Computed values

Within r2SCAN+U, perovskite LiEuH3 (low: 30, high: 60, field: 5) is found to have a temperature at which the isothermal entropy change peaks of 62 K.

Within HSE, rock-salt EuS (low: 30, high: 60, field: 5) is found to have a temperature at which the isothermal entropy change peaks of 42 K.

Eu2MgH6 (P-3m1) (low: 30, high: 60, field: 5) was studied in r2SCAN+U, where its temperature at which the isothermal entropy change peaks equals 64 K.